Computed values

| formula | symmetry | system | functional | remark | result |
|---|---|---|---|---|---|
| intermetallic ScVMo2 | P2/m, #10 | - | DFT-r2SCAN | - | density of states within about 0.2 eV of the Fermi level 0.921 states/eV per atom; mean Fermi velocity 4.000 10⁵ m/s |
| ordered NiGe0.5Si0.5 | Pmc21, #26 | +3% biaxial strain in (001), no Poisson relaxation | PBE+rVV10L | - | density of states within about 0.2 eV of the Fermi level 0.344 states/eV per atom; energy relative to the unstrained cell 21.86 meV/atom; mean in-plane stress, positive in tension 8.602 GPa |
| zirconium titanium niobium nitride (ZrTi3NbN5) | I4mm, #107 | +2.4% (001) biaxial strain | WC | - | density of states within about 0.2 eV of the Fermi level 0.438 states/eV per atom |
| TaNb2CN2 | C2, #5 | - | rSCAN | - | density of states within about 0.2 eV of the Fermi level 0.428 states/eV per atom |
| Zn4ZrSb2As2 | P4/mmm, #123 | -3% (001) biaxial strain | DFT-PBEsol | - | density of states within about 0.2 eV of the Fermi level 0.378 states/eV per atom; mean in-plane stress, positive in tension -4.164 GPa |
| intermetallic RuNiAl2 | P4/mmm, #123 | uniaxial strain ∥ [100]: -0.5% | WC | - | density of states within about 0.2 eV of the Fermi level 0.358 states/eV per atom; mean Fermi velocity 5.245 10⁵ m/s; energy relative to the unstrained cell 0.133 meV/atom; uniaxial stress, positive in tension -1.181 GPa |
| Zr4ZnGeC2 | P-6m2 | +2.4% uniaxial strain along [11-20] | DFT-PBE | - | density of states within about 0.2 eV of the Fermi level 0.553 states/eV per atom; energy relative to the unstrained cell 4.849 meV/atom; uniaxial stress, positive in tension 4.256 GPa |
| intermetallic NbWCo6 | P-6m2, #187 | -2.4% (0001) biaxial strain | DFT-PBE | - | density of states within about 0.2 eV of the Fermi level 0.925 states/eV per atom |
| Sb2SeTe2 | R-3m, #166 | in the Ga2SeTe2 lattice | DFT (LDA) | doubtful | density of states within about 0.2 eV of the Fermi level 0.051 states/eV per atom |
| intermetallic CuCo3 | Cmmm, #65 | - | WC | - | density of states within about 0.2 eV of the Fermi level 1.179 states/eV per atom; mean Fermi velocity 2.640 10⁵ m/s; spin polarisation near the Fermi level -71.61 %; largest spin moment on one atom 1.694 μB |
| cesium hafnium fluoride (CsHfF3) | Pm-3m, #221 | - | DFT-r2SCAN | - | density of states within about 0.2 eV of the Fermi level 0.871 states/eV per atom |
| AgInSe2 | P4/nmm | +3% biaxial strain in the (001) plane | RPBE | - | density of states within about 0.2 eV of the Fermi level 0.315 states/eV per atom |